DFT results

Within r²SCAN+rVV10, rhombohedral Rb4CdSb2 (R-3m, #166) is found to have a mean Rb Bader volume of 35.6 Å3, a mean Cd Bader volume of 43.2 Å3 and a mean Sb Bader volume of 68.7 Å3.
tetragonal Ba2Ca2BiSbO (I4mm, #107) was studied in r²SCAN+rVV10, where its B/G ratio equals 1.53, its speed of sound (longitudinal) equals 3.87 km s⁻¹, its shear sound velocity equals 2.29 km s⁻¹, its average sound velocity equals 2.53 km s⁻¹, its TD equals 241 K and its glass limit of κ_lat equals 0.48 W m-1 K-1.
monoclinic FePdSb6 (C2/m, #12) was studied in r2SCAN, where its formation energy equals -0.14 eV atom⁻¹.
Within r2SCAN, tetragonal Ru2Pt (I4/mmm, #139) is found to have a Drude plasma frequency of 7.72 eV, an rms electron group velocity at EF of 6.26 ×10⁵ m/s, a ρ0λ product of 5.47 ×10⁻¹⁶ Ω m², a smallest intraband plasma frequency of 5.80 eV, a maximum plasma frequency of 8.52 eV and a ρλ product along the best axis of 4.39 ×10⁻¹⁶ Ω m².
Within r2SCAN, the Mössbauer signal from 193Ir nuclei in tetragonal Sc2IrIn8 (P4/mmm, #123) is found to have a δIS (Ir, rel. to Ir metal) of -0.75 mm/s.
orthorhombic cobaltous chromate (CoCrO4) (Pnma, #62) was studied in HSE06, where its calculated minimum direct band gap equals 2.52 eV.
tetragonal BaAu2GaGe (P4/nmm, #129) was studied in r2SCAN, where its imaginary part of the dielectric constant due to interband transitions at 0.5 eV equals 49, its imaginary part of the dielectric constant due to interband transitions at 0.75 eV equals 29, its imaginary part of the dielectric constant due to interband transitions at 1 eV equals 25, its imaginary part of the dielectric constant due to interband transitions at 1.25 eV equals 20, its imaginary part of the dielectric constant due to interband transitions at 1.5 eV equals 18 and its imaginary part of the dielectric constant due to interband transitions at 2 eV equals 18.
Within r2SCAN, tetragonal Mn3Co4Ga (I4/mmm, #139) is found to have a mean Mn Bader volume of 10.4 Å3, a mean Co Bader volume of 12.1 Å3 and a mean Ga Bader volume of 11.8 Å3.